Calculated properties

formula & space group & system & method & remark & result \\
\hline
ordered Bi$_{2}$Se$_{0.5}$Te$_{2.5}$ & R$\bar{3}$m & -1.6% uniaxial strain along [1-100] & r2SCAN+rVV10 & - & a 4.300 Å; unit-cell edge length c 62.63 Å; crystallographic density D$_{x}$ 7.638 g/cm^3; mean NN distance 3.065 Å; shortest center-to-vertex distance in the Se coordination polyhedron 3.091 Å; longest Se bond length in the first coordination shell 3.101 Å \\
Bi3GaSe6 & R3m & on the lattice of Bi3InSe6 & HSE06+D3(BJ) & - & calculated minimum direct band gap 0.678 eV \\
PtTiHfS$_{6}$ & P3m1 & - & r2SCAN+rVV10 & - & average volume per atom 20.3 Å³ per atom \\
H$_{2}$AsPZrO$_{6}$ & P3m1 & - & mBJ & doubtful & hole eff. mass (directional harmonic avg.) 2.671 m_0 \\